Calculated properties

Calculations on a 2D form of Janus SnSSe (No. 156) (layer count 1) with r²SCAN+D3(BJ) yield a cleaving energy of 0.29 J m⁻².
With r²SCAN+D3(BJ), we obtain for a 2D form of Sb4Se3Te3 (No. 12) (2-layer stack) a cleaving energy of 0.32 J m⁻².
With PBE+D4, we obtain for a 2D form of β-InSe (layer count 1) a cleaving energy of 0.31 J m⁻².